First-principles data

compound & symmetry & system & functional & work function [eV] & experimental value \\
\hline
Au2ZrSn & Fm-3m & (110) surface & DFT-r2SCAN & 4.56 & - \\
GaIrHo(101) & Pnma & - & DFT-r2SCAN & 3.25 & - \\
BiPdTe & P213 & (210) surface & DFT-r2SCAN & 4.60 & - \\
WPt & P4/mmm & (101) surface & DFT-PBE & 5.13 & - \\
Au & Fm-3m & (211) surface & DFT-r2SCAN & 5.08 & Au (Fm-3m): work function = 5.1 eV (photoelectric) \\
In & I4/mmm & (001) surface & DFT-PBE & 3.81 & In (tetragonal, In type, I4/mmm): work function = 4.08 eV \\
LaRuGe3 & I4mm & (100) surface & r2SCAN+rVV10 & 4.09 & - \\
fcc elemental uranium(111) & - & - & DFT-PBE & 3.32 & U (Cmcm): work function = 3.63 eV (metal of questionable purity, photoelectric threshold) \\
NiLa$_4$C(010) & Cmcm & ISPIN = 1 & DFT-r2SCAN & 2.45 & - \\
Ba2YAgSi2 & P-4m2 & (001) surface & r2SCAN+rVV10 & 1.81 & - \\
BePt(110) & Pm$\bar{3}$m & - & DFT-r2SCAN & 5.44 & - \\
hexagonal chromium disilicide(11$\bar{2}$1) & - & ISPIN = 1 & DFT-r2SCAN & 4.47 & CrSi2 (P6222): work function = 3.7 eV \\
NiAs-type scandium monotelluride(10$\bar{1}$2) & - & - & r2SCAN+rVV10 & 3.23 & - \\
PtMg$_2$Si(0001) & P6$_3$/mmc & - & r2SCAN+rVV10 & 2.29 & - \\
Ta$_4$ZrSi$_4$(10$\bar{1}$) & P2$_1$ & - & r2SCAN+rVV10 & 4.32 & - \\
Ir$_2$Si(012) & Pnma & - & DFT-r2SCAN & 5.07 & - \\